* PtTiSi [No. 119], neutral Pt antisite on the Ti site, (001) biaxial strain ε = -0.8% (indexed on the ordered crystal's axes), 24 atoms per cell: HSE06 hybrid DFT (remark: doubtful) total magnetic moment per cell 2 Bohr magnetons, maximum local spin moment 0.525 Bohr magnetons